When an ordered monolayer of the thiol C11H22S (R-SH → RS* + ½ H2, R = undec-10-enyl) on clean Cu(111) (packing density 5.21 molecules/nm², 2 per supercell) is calculated with r2SCAN+rVV10 on rev-vdW-DF2 geometries (remark: not checked against measurements; without the metal adatoms that real thiolates bind), the average reaction energy per adsorbate (uncoated surface and gas as reference, negative = favourable) is -2.20 eV.